* GdIr3B2 (P6/mmm): r²SCAN CIELAB lightness L* 74, a* coordinate in CIELAB color space 1, yellowness (b*) 2, C* (CIELAB color) 3
* CuAu6Al (I4/mmm): r²SCAN CIELAB lightness L* 86, a* coordinate in CIELAB color space 6, yellowness (b*) 15, C* (CIELAB color) 16
* Sr5LaZn6 (Cmmm): r²SCAN CIELAB lightness L* 83, a* coordinate in CIELAB color space -4, yellowness (b*) 7, C* (CIELAB color) 8
* Ta2Nb3 (C2/m): r²SCAN CIELAB lightness L* 75, a* coordinate in CIELAB color space 3, yellowness (b*) -3, C* (CIELAB color) 4
* Zr5Rh6Zn (Immm): r²SCAN CIELAB lightness L* 70, a* coordinate in CIELAB color space 1, yellowness (b*) -1, C* (CIELAB color) 2
* Fe5Co (Cmmm): r²SCAN CIELAB lightness L* 78, a* coordinate in CIELAB color space 1, yellowness (b*) 2, C* (CIELAB color) 2
* CePdSn (Pnma): r²SCAN CIELAB lightness L* 75, a* coordinate in CIELAB color space 0.00, yellowness (b*) 8, C* (CIELAB color) 8
* LaMgGe (P4/nmm): r²SCAN CIELAB lightness L* 77, a* coordinate in CIELAB color space 2, yellowness (b*) -2, C* (CIELAB color) 3
* CaCr2As2 (I4/mmm): r²SCAN CIELAB lightness L* 65, a* coordinate in CIELAB color space 4, yellowness (b*) -4, C* (CIELAB color) 5
* ScNb2Ga2 (P4/mbm): r²SCAN CIELAB lightness L* 73, a* coordinate in CIELAB color space 2, yellowness (b*) 0.00, C* (CIELAB color) 2
* MnNiCuZn (F-43m): r²SCAN CIELAB lightness L* 77, a* coordinate in CIELAB color space 0.00, yellowness (b*) 2, C* (CIELAB color) 2
* Y3Cu2Ag4 (C2/m): r²SCAN CIELAB lightness L* 85, a* coordinate in CIELAB color space -2, yellowness (b*) 22, C* (CIELAB color) 22